compound	space group	system	theory	net magnetic moment [μB/atom]
V2IrNi2Si4	P3m1	-	rMS-RPBEl	0.19
ZnNi₅	Cmmm	lattice parameters set to MgNi₅ values	r2SCAN	0.48
Fe₄IrNiSi₂	P-4m2	-	LDA	1.03
SrCu₃Si₄O₁₂	Im-3	-	B3PW91	0.15
Tl₄MnHfF₁₂	R-3m	P = 6 GPa	vdW-DF-cx	0.17
CrIr7	Fm-3m	+3% biaxial strain in the (111) plane	LDA	0.14
Mo3VS8	P-6m2	+1.5% biaxial strain in the (0001) plane, other dimensions held	PBEsol	0.06
MoCo₇	P-6m2	-	vdW-DF-C09	0.78